Calculations on Ag3PtAu4Al8 [P1] with AM05 (remark: doubtful: it includes the strain energy of another functional's geometry) yield an AgAuAl2–PtAuAl2 mixing energy (P-1 endmembers as reference) of 3.539 meV/atom.

Calculations on Al4Au2PtAg [P21] with r²SCAN (remark: doubtful: the cell and its end members may not have kept one structure) yield an AgAuAl2–PtAuAl2 mixing energy (P-1 endmembers as reference) of -8.750 meV/atom.